According to r2SCAN, orthorhombic ThMnB2 (No. 62) has a shear modulus G of 81 GPa and an elastic modulus of 193 GPa.
According to r²SCAN+rVV10, monoclinic NaBiS2 (No. 15) has a compression modulus of 50 GPa.
According to PBEsol, tetragonal Y3Rh2 (No. 127) has an enthalpy of formation of -0.67 eV/atom.
According to r2SCAN, a neutral missing hafnium atom in triclinic Hf8O15 (No. 1) (hafnium-rich environment) has a ΔEf of 2.69 eV.
According to HSE06 (on a learned potential's structures, which DFT didn't relax again where its forces were small, with any size correction from that potential's own relaxations, and in HSE06's lattice), hexagonal CdB2O4 (No. 173) (remark: here with no correction for the supercell's size) has a HSE06 diffusion barrier for interstitial copper along the most favourable path of 1.98 eV.
According to r2SCAN, hexagonal Mg2ZnBN3 (No. 194) has a volume per atom of 12.1 Å³/atom.
According to r²SCAN+rVV10, the (21-34) facet of rhombohedral Sm3AlO6 (No. 148) (atoms: as cut) (remark: 4f levels left out) has an ionisation energy I at the semilocal level of 5.06 eV and an EA (semi-local DFT) of 0.40 eV.
According to r2SCAN, nitrogen at an interstitial site in monoclinic Ca5Ga2 (No. 15) has a N-induced change in net cell magnetic moment (one atom added) of 2.71 Bohr magnetons.
According to r²SCAN+rVV10, Zr2N2Po (Pnma) has a net spin moment of 0.00 μB/atom.
According to r2SCAN, rhombohedral ScIn7O12 (No. 146) has a volume per atom of 12.6 Å³/atom.
According to r²SCAN+U+rVV10, monoclinic CuGeSiO5 (No. 14) has a shear modulus G of 44 GPa and an elastic modulus of 113 GPa.
According to HSE06, zinc-blende GaSb (F-43m) has a calculated VBM–CBM gap of 0.86 eV. Experimentally, it has a band gap of 0.75 eV (zincblende, 300 K).
According to r2SCAN, Ti9MoN10 (P4/m) has a crystallographic density Dx of 5.81 g/cc, a decomposition energy ΔEd (compound minus competing phases) of 24 meV/atom, a cohesive energy of the solid of 6.56 eV/atom and a density of states at the Fermi energy of 0.38 per eV per atom.
According to PBEsol, orthorhombic CaV3Sb4 (No. 69) has a crystallographic density Dx of 7.11 g/cc, a decomposition energy ΔEd (compound minus competing phases) of 17 meV/atom and a density of states at the Fermi energy of 0.78 per eV per atom.
At the r2SCAN level, the (001) facet of tetragonal LaBi2O4Cl (No. 123) shows a γ_surf of 0.37 J/m^2.
At the r2SCAN level, the (110) surface of TiV4MnRu2 (P4/mmm) shows a γ_surf of 2.66 J/m^2.